DFT results

formula; space group; theory; result
Mg7Sc; I4/mmm, tetragonal; vdW-DF2; DOS near EF (about ±0.4 eV) 0.573 states/eV per atom
V2MoO6; P4_2/mnm, tetragonal; PBEsol; "DOS near EF (about ±0.4 eV) 0.597 states/eV per atom; polycrystalline shear modulus in the Voigt-Reuss-Hill approximation 128.9 GPa; modulus of elasticity (Hill average) 333.5 GPa; elastic stiffness c11 373.1 GPa; elastic stiffness c12 272.0 GPa; elastic stiffness c13 173.8 GPa"